{"compound": "TaVO4", "space_group": "P-421m", "method": "HSE06", "theoretical minimum vertical gap between the valence and conduction bands [eV]": 2.82, "bandgap calculated with spin–orbit coupling (SOC) [eV]": 2.81}